Q: What does PET-MAD-S 1.6 (machine-learned potential) give for a neutral Hf vacancy (next to 4 C and 2 N) in Hf2Ta2C3N [Pmmm] (32-atom cell, from the pure elements)?
A: The ΔEf is 5.55 eV.

Q: What does AM05 give for the point defect V_{O}⁰ (2-fold site) in a sheet of tungsten molybdenum oxide WMo₂O₈ (33-atom supercell, referenced to the pure elements) (remark: doubtful: it includes the strain energy of another functional's geometry)?
A: The ΔEf is 4.87 eV.

Q: What does PBEsol give for the point defect Sn_{Ag}⁰ in silver tin selenide Ag₃SnSe₃ [#148] (28-atom supercell, referenced to the pure elements)?
A: The ΔEf is -0.31 eV.

Q: What does PET-OMat-S (machine-learned potential) give for a neutral As vacancy (site 8 of 8) in Ga7AlAs8 [Cm] (48-atom cell, from the pure elements)?
A: The ΔEf is 2.90 eV.

Q: What does WC give for a neutral O interstitial in ScAl3N4 [Amm2] (64-atom cell, from the pure elements) (remark: doubtful: it includes the strain energy of another functional's geometry)?
A: The ΔEf is 0.02 eV.

Task: estimate the HSE06 result for a neutral Zn vacancy (6-fold site) in NiZn2O4 [Imma] (28-atom cell, from the pure elements) (remark: doubtful: it includes the strain energy of another functional's geometry).
Answer: ΔEf 6.97 eV

Task: estimate the BEEF-vdW result for the point defect V_{Ni}⁰ (next to 8 Co, 2 Cu and 2 Ni) in Co-Ni-Cu compound Co₆Ni₃Cu [#38] (30-atom supercell, referenced to the pure elements) (remark: doubtful: it includes the strain energy of another functional's geometry).
Answer: ΔEf 1.45 eV

Task: estimate the r2SCAN+D3(BJ) result for the point defect V_{S}⁰ (site 4 of 4) in zirconium tin platinum sulfide ZrSnPt₂S₈ [#164] (36-atom supercell, referenced to the pure elements).
Answer: ΔEf 2.31 eV

Task: estimate the PBEsol result for a neutral Ba vacancy in Ba2SrPd4Sn3 [P-4m2] (30-atom cell, from the pure elements).
Answer: ΔEf 2.89 eV

Q: What does r2SCAN give for a neutral Mo vacancy (site 2 of 2) in TaNbMo2C2 [P3m1] (24-atom cell, from the pure elements)?
A: The ΔEf is 4.01 eV.

Q: What does OFR2 give for the point defect V_{C}⁰ in NbTi₂CN₂ [#139] (30-atom supercell, referenced to the pure elements) (remark: doubtful: it includes the strain energy of another functional's geometry)?
A: The ΔEf is 0.75 eV.

Q: What does OFR2 give for a neutral Sn-on-Cu antisite in Pd2CuSn [P4/mmm] (32-atom cell, from the pure elements) (remark: doubtful: it includes the strain energy of another functional's geometry)?
A: The ΔEf is 0.73 eV.

Task: estimate the HSE06 result for a neutral Se interstitial in Ag2SnSe3 [Cm] (36-atom cell, from the pure elements).
Answer: ΔEf 0.92 eV

Task: estimate the PBEsol result for the point defect V_{La}⁰ (14-fold site) in La-Rh compound La₃Rh₂ [#148] (supercell of 30 atoms, under rhodium-rich conditions).
Answer: ΔEf 0.09 eV

Q: What does r2SCAN+rVV10 give for the point defect V_{Bi}⁰ in Ag-In-Bi compound Ag₂In₃Bi [#42] (36-atom supercell, referenced to the pure elements)?
A: The ΔEf is 0.40 eV.

Q: What does PBEsol give for the point defect V_{As}⁰ (site 5 of 8) in gallium aluminum arsenide Ga₃Al₅As₈ [#6] (64-atom supercell, referenced to the pure elements)?
A: The ΔEf is 3.73 eV.

Task: estimate the WC result for a neutral As vacancy (next to 4 Al) in GaAl3As2P2 [Pm] (32-atom cell, from the pure elements) (remark: doubtful: it includes the strain energy of another functional's geometry).
Answer: ΔEf 3.80 eV

Q: What does WC give for the point defect V_{Te}⁰ (site 1 of 4) in Cd₈STe₇ [#38] (32-atom supercell, referenced to the pure elements) (remark: doubtful: it includes the strain energy of another functional's geometry)?
A: The ΔEf is 2.52 eV.

Q: What does r2SCAN+SOC give for a neutral Ge interstitial in CaLaAuGe [F-43m] (32-atom cell, from the pure elements) (remark: doubtful: it includes the strain energy of another functional's geometry)?
A: The ΔEf is 1.59 eV.

Task: estimate the r2SCAN result for the point defect V_{Nb}⁰ in titanium niobium germanide TiNb₂Ge₂ [#127] (30-atom supercell, referenced to the pure elements).
Answer: ΔEf 2.56 eV

Q: What does PBEsol give for the point defect V_{Si}⁰ in titanium cobalt silicide Ti₄Co₇Si₆ [#229] (34-atom supercell, referenced to the pure elements)?
A: The ΔEf is 3.47 eV.

Task: estimate the r2SCAN result for the point defect Cu_{Pt}⁰ (site 1 of 4) in Pt-Cu compound Pt₂Cu₃ [#6] (supercell of 30 atoms, under copper-rich conditions).
Answer: ΔEf -0.20 eV

Task: estimate the PBEsol result for the point defect Ptᵢ⁰ in silver platinum fluoride Ag₃PtF₇ [#8] (33-atom supercell, referenced to the pure elements).
Answer: ΔEf 1.78 eV

Task: estimate the r2SCAN result for the point defect V_{Pt}⁰ (site 3 of 5) in Fe-Pt-In compound FePt₁₂In₃ [#123] (32-atom supercell, referenced to the pure elements).
Answer: ΔEf 1.21 eV

Task: estimate the rev-vdW-DF2 result for a neutral Ru vacancy in LaYRu4 [F-43m] (24-atom cell, from the pure elements) (remark: doubtful: it includes the strain energy of another functional's geometry).
Answer: ΔEf 1.31 eV

Task: estimate the r2SCAN result for the point defect Rh_{Si}⁰ in yttrium rhodium silicide YRh₄Si₂ [#136] (28-atom supercell, referenced to the pure elements).
Answer: ΔEf 2.79 eV

Task: estimate the HSE06 result for the point defect V_{O}⁰ (site 1 of 7) in CuGd₂S₂Te₂O₁₄ [#2] (42-atom supercell, referenced to the pure elements) (remark: doubtful: it includes the strain energy of another functional's geometry).
Answer: ΔEf 2.53 eV

Task: estimate the PBEsol result for a neutral Ba vacancy (site 2 of 3) in Ba6In2O [P21/c] (36-atom cell, from the pure elements).
Answer: ΔEf 0.78 eV

Q: What does PBEsol give for the point defect V_{P}⁰ (site 3 of 4) in gold aluminum phosphide Au₄AlP₁₀ [#160] (30-atom supercell, referenced to the pure elements)?
A: The ΔEf is 1.35 eV.

Task: estimate the r2SCAN+SOC result for a neutral Zr vacancy in ZrAuZn4 [P6/mmm] (36-atom cell, from the pure elements) (remark: doubtful: it includes the strain energy of another functional's geometry).
Answer: ΔEf 2.24 eV

Task: estimate the AM05 result for a neutral Zr vacancy (4-fold site) in LaZr2NbO8 [C2] (24-atom cell, from the pure elements) (remark: doubtful: it includes the strain energy of another functional's geometry).
Answer: ΔEf 14.81 eV

Q: What does r2SCAN+SOC give for the point defect V_{S}⁰ (site 4 of 4) in ZnCd₄S₄Te [#8] (30-atom supercell, referenced to the pure elements) (remark: doubtful: it includes the strain energy of another functional's geometry)?
A: The ΔEf is 3.41 eV.